| Compound | Case | Functional | Remark | Lattice thermal conductivity κ$_L$ at room temperature for a boundary mean free path of 20 nm [W/(m·K)] | Lattice thermal conductivity κ$_L$ at room temperature for a boundary mean free path of 100 nm [W/(m·K)] | Lattice thermal conductivity κ$_L$ at room temperature for a boundary mean free path of 1000 nm [W/(m·K)] |
|---|---|---|---|---|---|---|
| α-gallium nitride | Fe$_{i}$, defect conc. 1E20/cm3, q = +3, 5 unpaired e⁻, directional avg., excl. free-carrier scattering | r2SCAN + T-matrix and Boltzmann transport | this method missed its lab check on dopants that give free carriers; the defect's scattering is probably a little low; leaves out scattering by the defect's spin or reorientation | 13.5 | 25.9 | 48.4 |